First-principles data

Q: What does HSE06 give for the complex formed by a substitutional Zr impurity at the Si site and a substitutional S impurity at the O site (Zr_Si–S_O) in alpha-quartz SiO2 (P3221) (+1 charge state, S = 1/2, symmetry close to C1)?
A: The total oxygen spin population is 0.13 electrons, the total sulfur spin population is 0.87 electrons, the total silicon spin population is 0.01 electrons and the total zirconium spin population is -0.01 electrons.

Task: estimate the HSE06 result for a substitutional Zn impurity at the Y site (Zn_Y) in C-type Y2O3 (+1 charge state, total spin 1, Y site with 6 bonds to O averaging 2.28 Å, approximate point group C2) (remark: a lower, rearranged state exists).
Answer: total oxygen spin population 2.06 electrons, total yttrium spin population -0.05 electrons and total zinc spin population -0.01 electrons